Calculated properties

Compound & System & Functional & Remark & Result \\
\hline
α-cristobalite SiO2(101) with 4.9 single silanols per nm² & reaction O-Co(C5H5)* + H2 → O-CoH* + CpH (co-reactant's ligand exchange; following O-H* + CoCp2 → O-Co(C5H5)* + CpH; the grafted Co is bonded to one O and one OH of the surface), 1.63 nm² cell & rev-vdW-DF2//r2SCAN+rVV10 & r2SCAN+rVV10 missed its lab check on barriers; a spin crossing wasn't calculated; the reference surface isn't in its lowest form & surface reaction barrier from the adsorbed reactant, E_act 0.68 eV; reverse barrier from the adsorbed products 0.08 eV; overall reaction barrier, maximum energy rise from any state to a subsequent state, including product desorption 2.23 eV \\
a-WO₃ & reaction W-O + HF → W-F + H-O of one molecule with one W-O bond, attack at the W of one WO6 unit, 1.94 Å bond taken as typical, leaving O shared by 2 W with a bridging angle of 121° & PBE0-D3(BJ) on r2SCAN+rVV10 geometries & the same calculation in r2SCAN+rVV10 missed its lab check on reaction energies; a learned potential made the glass; its cells are open ones, with large voids; the search is unsure in glasses with a metal; the attacked bond doesn't fully break & energy of the product minus that of the free molecule plus the empty glass 0.41 eV \\